## GeAs [C2/c], phosphorus substituting for germanium
the study of a defect in HSE06 (with r2SCAN+rVV10's lattice and size correction) results
P donor level below the conduction band minimum (HSE06): 0.33 eV
HSE06 defect acceptor level above the VBM: 1.47 eV
HSE06 depth of the defect's deepest level from the nearer band edge: 0.33 eV